First-principles data

When CdCu<sub>4</sub>Ti (space group F-43m) (lattice fixed to that of ZrCu<sub>4</sub>Cd) is calculated with r²SCAN, the calculated band gap E<sub>g</sub> is 0.00 eV.
When CaF<sub>6</sub>Pb (space group R-3) is calculated with DSH, the calculated band gap E<sub>g</sub> is 7.06 eV.
We ran HSE06 on Hg<sub>2</sub>Pb<sub>3</sub>S<sub>3</sub>Te<sub>2</sub> (space group I-4m2) (lattice fixed to that of Cd<sub>3</sub>Hg<sub>2</sub>S<sub>3</sub>Te<sub>2</sub>) and found that its calculated band gap E<sub>g</sub> is 0.83 eV.
We ran HSE06 on ReSTe (space group F-43m) (+3% equibiaxial strain in (111), other strain components zero) and found that its calculated band gap E<sub>g</sub> is 0.22 eV.
When CaMg<sub>4</sub>O<sub>6</sub>Sr (space group C2/m) is calculated with r²SCAN, the calculated band gap E<sub>g</sub> is 4.08 eV.
When Al<sub>4</sub>Ge<sub>2</sub>La<sub>2</sub>Ni (space group I4/mmm) ((100) plane strained biaxially by +2.4%) is calculated with HSE06, the calculated band gap E<sub>g</sub> is 0.00 eV.
We ran HSE12s on PtSe<sub>4</sub>Sn (space group Imma) and found that its calculated band gap E<sub>g</sub> is 1.06 eV.
We ran v2-sregTM on V5Co (space group Cmmm) and found that its calculated band gap E<sub>g</sub> is 0.00 eV.
We ran LDA on Cu<sub>3</sub>Se<sub>2</sub> (space group R32) ((0001) plane strained biaxially by +1.2%) and found that its calculated band gap E<sub>g</sub> is 0.00 eV.
We ran AM05 on Ag<sub>3</sub>Mn (space group P4/mmm) and found that its calculated band gap E<sub>g</sub> is 0.00 eV.
When RhSn2 (space group Cmce) (-1% biaxial strain in the (010) plane) is calculated with r²SCAN, the calculated band gap E<sub>g</sub> is 0.00 eV. Experiment gives unstrained RhSn2 (C16, I4/mcm) a band gap of 0 eV (a metal, no gap).
When PtNi3Cu2 (space group P-3m1) is calculated with HSE06, the calculated band gap E<sub>g</sub> is 0.00 eV.